## NH3 on (CH3)3CN-precovered Mo(110) (1.7 (CH3)3CN/nm²), lateral cell area: 1.75 nm²
rev-vdW-DF2 results
remark: this method missed its lab check on clean surfaces; the clean surface's cell may differ in width
shift in adsorption energy vs. the clean surface (positive if weaker): 0.09 eV

## H2 adsorbed on Ru(0001) precovered with 2.9 tmm per nm², 1.02 nm² cell, tmm: trimethylenemethane
optB88-vdW//rev-vdW-DF2 results
remark: the same calculation in rev-vdW-DF2 missed its lab check on clean surfaces; an adsorbed state may be short-lived; it may split as it lands
shift in adsorption energy vs. the clean surface (positive if weaker): 0.24 eV

## O2(ads) on Ir(111) with an initial acetylacetonate coverage of 3.1 per nm², 1.61 nm² cell, acac: acetylacetonate
RPBE//rev-vdW-DF2 results
remark: the same calculation in rev-vdW-DF2 missed its lab check on clean surfaces; the layer rearranges into a lower form than its reference; an adsorbed state may be short-lived; the layer has a lower arrangement that the search missed; the search may have missed a lower arrangement of the layer; the clean surface's cell may differ in width
shift in adsorption energy vs. the clean surface (positive if weaker): 0.57 eV

## Ti(N(CH3)2)4 adsorbed on Si-terminated C54-TiSi2(111) precovered with 8.8 Si per nm², lateral cell area: 1.82 nm²
optB88-vdW//rev-vdW-DF2 results
remark: the same calculation in rev-vdW-DF2 missed its lab check on clean surfaces; the search may have missed a lower arrangement of the layer; it binds differently on the clean surface
shift in adsorption energy vs. the clean surface (positive if weaker): 0.18 eV

## adsorbed oxygen atom on a rhodium (111) surface already bearing 1.3 acetylacetonate groups per square nanometer, 1.57 nm² cell, acac: acetylacetonate
r2SCAN+rVV10//rev-vdW-DF2 results
remark: the same calculation in rev-vdW-DF2 missed its lab check on clean surfaces; the slab's lower magnetic state isn't used; the clean surface's cell may differ in width
shift in adsorption energy vs. the clean surface (positive if weaker): 0.01 eV

## Co(tmeda)Cl2 adsorbed on Co/Si-terminated CoSi(100) precovered with 14.1 Si per nm², 1.56 nm² cell, tmeda: tetramethylethylenediamine
rev-vdW-DF2 results
remark: this method missed its lab check on clean surfaces; the surface itself rearranges; an adsorbed state may be short-lived; it binds differently on the clean surface
shift in adsorption energy vs. the clean surface (positive if weaker): 1.41 eV

## AlH3(N(CH3)3) adsorbed on Al-terminated RuAl(100) precovered with 2.5 acac per nm², 1.61 nm² cell, acac: acetylacetonate
r2SCAN+rVV10//rev-vdW-DF2 results
remark: the same calculation in rev-vdW-DF2 missed its lab check on clean surfaces; the clean surface's cell may differ in width
shift in adsorption energy vs. the clean surface (positive if weaker): 0.18 eV

## atomic H adsorbed on Al-terminated θ-CuAl2(001) precovered with 2.7 (Cp) per nm², 1.83 nm² cell
optB88-vdW//rev-vdW-DF2 results
remark: the same calculation in rev-vdW-DF2 missed its lab check on clean surfaces; the clean surface's cell may differ in width
shift in adsorption energy vs. the clean surface (positive if weaker): 0.10 eV

## NiCp adsorbed on Al/Ni-terminated NiAl(110) precovered with 2.4 Ni(Cp) per nm², lateral cell area: 1.64 nm²
optB88-vdW//rev-vdW-DF2 results
remark: the same calculation in rev-vdW-DF2 missed its lab check on clean surfaces; the clean surface's cell may differ in width
shift in adsorption energy vs. the clean surface (positive if weaker): 0.67 eV

## AlI3 adsorbed on Al/Rh-terminated RhAl(110) precovered with 2.8 Me-amd per nm², 1.77 nm² cell, Me-amd: N,N'-dimethylacetamidinate
RPBE//rev-vdW-DF2 results
remark: the same calculation in rev-vdW-DF2 missed its lab check on clean surfaces; it may split as it lands; an adsorbed state may be short-lived; the clean surface's cell may differ in width
shift in adsorption energy vs. the clean surface (positive if weaker): 2.04 eV

## MoO2Br2 adsorbed on the O-precovered (12.1 nm⁻²), Si-terminated (112) surface of tetragonal MoSi2, lateral cell area: 1.24 nm²
RPBE//rev-vdW-DF2 results
remark: the same calculation in rev-vdW-DF2 missed its lab check on clean surfaces; the surface itself rearranges; the layer rearranges into a higher form than its reference, and a lower one may exist; it may split as it lands; an adsorbed state may be short-lived; the layer has a lower arrangement that the search missed; may include a further rebuilding of the surface; it binds differently on the clean surface
shift in adsorption energy vs. the clean surface (positive if weaker): 0.77 eV

## SiHI2 adsorbed on Si-terminated CoSi2(111) precovered with 16.1 Si per nm², 1.12 nm² cell
r2SCAN+rVV10//rev-vdW-DF2 results
remark: the same calculation in rev-vdW-DF2 missed its lab check on clean surfaces; an adsorbed state may be short-lived
shift in adsorption energy vs. the clean surface (positive if weaker): 0.38 eV